DFT results

Q: What does r2SCAN with HSE06 band edges give for a lead-on-bismuth substitution (Pb_Bi) in LaBiCu2O2S2 in P4mm, No. 99 (growth conditions giving the lowest defect formation energy)?
A: The formation energy with Fermi level in mid gap is 0.39 eV.